Computed values

amorphous InGaZnO4, O atom (bonded to 1 Ga and 3 Zn; 2.67 Å from the defect) at an O vacancy holding two H (charge +2; as one H on metal and a hydroxyl; the missing O was bonded to 3 In and 1 Zn; nearest metals In at 1.8 Å, Zn at 2.0 Å, In at 2.4 Å, In at 2.6 Å and Ga at 3.5 Å) by HSE06 on r²SCAN geometries (remark: such values missed their lab check; a learned potential made the glass; includes a lasting rearrangement of the glass) -> quadrupole coupling C_Q of ¹⁷O -3.86 MHz
amorphous indium gallium zinc oxide with an atomic ratio of In:Ga:Zn = 4:2:3, O atom (bonded to 3 In and 1 Ga; 2.82 Å from the defect) at an O vacancy holding two H (charge 0; as two H on metals; the missing O was bonded to 3 In and 1 Zn; nearest metals Zn at 2.1 Å, In at 2.2 Å, In at 2.3 Å, In at 2.5 Å and Zn at 3.1 Å) by HSE06 on r²SCAN geometries (remark: such values missed their lab check; a learned potential made the glass) -> quadrupole coupling C_Q of ¹⁷O -1.70 MHz
amorphous indium gallium zinc oxide with an atomic ratio of In:Ga:Zn = 1:1:4, O atom (bonded to 2 Ga and 2 Zn; to 2 Ga and 1 Zn without the defect; 3.41 Å from the defect) at an O vacancy holding two H (charge 0; as two H on metals; the missing O was bonded to 2 Ga and 1 Zn; nearest metals Zn at 1.9 Å, Ga at 1.9 Å, Ga at 2.1 Å, Ga at 3.0 Å and Ga at 3.1 Å) by LAK on r²SCAN geometries (remark: such values missed their lab check; a learned potential made the glass; includes a lasting rearrangement of the glass) -> quadrupole coupling C_Q of ¹⁷O -3.30 MHz
amorphous indium gallium zinc oxide with an atomic ratio of In:Ga:Zn = 1:1:2, O atom (bonded to 1 In, 1 Ga and 1 Zn; 3.26 Å from the defect) at an O vacancy holding one H (charge +1; as H on metal; the missing O was bonded to 1 In and 2 Zn; nearest metals Zn at 1.8 Å, Zn at 1.9 Å, In at 2.8 Å, Zn at 2.8 Å and Zn at 3.3 Å) by HSE06 on r²SCAN geometries (remark: such values missed their lab check; a learned potential made the glass; the sign means little, as η is near 1) -> quadrupole coupling C_Q of ¹⁷O -3.43 MHz